subsurface F_i beneath Al/Ni-terminated NiAl(110), 1.4 fluorine atoms per nm², in the most stable of the sites lying up to 2.15 Å under the surface by RPBE on rescaled rev-vdW-DF2 geometries (remark: the same calculation in rev-vdW-DF2 missed its lab check on pure metals; reference state: has an imaginary mode, so a lower structure may lie near) -> ΔE relative to on-surface F 3.48 eV
subsurface interstitial F under the Al-terminated θ-CuAl2(001) surface, the most weakly bound atom of an adsorbed layer of 5.5 F atoms/nm² (4 per cell), with the others left on the surface, most stable site up to 2.15 Å deep by BEEF-vdW on rescaled rev-vdW-DF2 geometries (remark: the same calculation in rev-vdW-DF2 missed its lab check on pure metals) -> ΔE relative to on-surface F 1.42 eV
subsurface interstitial F in stepped Mo(321), most favorable subsurface site in the top 2.15 Å for the most weakly adsorbed atom at a coverage of 5.4 F atoms per nm² (3 per supercell), the rest left on the surface by RPBE on rescaled rev-vdW-DF2 geometries (remark: the same calculation in rev-vdW-DF2 missed its lab check on pure metals) -> ΔE relative to on-surface F 5.58 eV
F absorbed interstitially just under the (111) surface of Ir, 3 F adatoms per cell (5.2 nm⁻²), the most weakly bound one moved to its preferred site between 2.15 and 4.3 Å deep while the rest remain adsorbed by rev-vdW-DF2 (remark: this method missed its lab check on pure metals; metastable, as a structure with a displaced host atom lies over 1 eV lower; reference state: metastable, as a structure with another adatom moved lies lower) -> ΔE relative to on-surface F 6.51 eV